Computed values

compound  system  theory  remark  Hf 4f7/2 binding energy (referenced to the vacuum level of the adsorbate-free surface, calibrated to one measured line) [eV]
hydroxylated monoclinic HfO2(-111) surface (2.3 terminal OH/nm², 2.3 bridging OH/nm²)  surface Hf atom (bonded to 6 O and H, and to C of the adsorbate; 1.8 Å below the adsorbate-free surface's top heavy atom) beside intact adsorbed AlHMe2, coverage 0.76 per nm²  r²SCAN ΔSCF on r²SCAN+rVV10 geometries  its lab check passed, but had no case like this; its calibration, in a metal, may not carry over; a bond of the surface opens; less sure for a transition metal in a compound  21.42